orthorhombic MgCdO2 (space group Pmmn) / TASK / hole conductivity effective mass (directional harmonic mean) 1.268 mₑ